Simulation summary

MgZn3Se4 in P-43m, Te on Se's site, an ordered alloy by DD-RSH-CAM -> distance between Te and its nearest neighbor Se in the +2 charge state 2.61 Å, Te dopant offset from the lattice site at q = +2 0.74 Å